Calculated properties

With a mean-field microkinetic model on optB88-vdW//rev-vdW-DF2 (worse than guessing on published processes), we obtain for thermal ALD, film: Mo5Si3, starting surface: Mo5Si3(110), Si-terminated, pulse sequence: MoF5, SiH3Cl (doses: 10 Pa for 2 s then 100 Pa for 10 s, with 5 s purges) (remark: this model missed its lab check; growth from the precursor alone may be false; some by-products' volatility is assumed; saturation is unsure, as dense layers rebuild the surface; self-limited growth, off the film's composition; the outcome rests on a by-product's vapour pressure, which is very unsure) a net Mo growth per cycle (200 °C) of 0.27 atoms/nm² and a net Si growth per cycle (200 °C) of 0.54 atoms/nm².
With a mean-field microkinetic model on RPBE//rev-vdW-DF2 (worse than guessing on published processes), we obtain for thermal ALD of MoSi2 by sequential MoF5 and then SiH3N(CH3)2 exposures on Mo/Si-terminated tetragonal-phase MoSi2(110) (doses: 10 Pa for 2 s then 100 Pa for 10 s, with 5 s purges) (remark: this model missed its lab check; growth from the precursor alone may be false; some by-products' volatility is assumed; saturation is unsure, as dense layers rebuild the surface; self-limited growth, with solid C favoured; the amount may depend on the film's assumed reach) a net Mo growth per cycle (300 °C) of 0.22 atoms/nm², a net Si growth per cycle (300 °C) of 0.45 atoms/nm², a net Mo growth per cycle (400 °C) of 1.8 atoms/nm² and a net Si growth per cycle (400 °C) of 3.6 atoms/nm².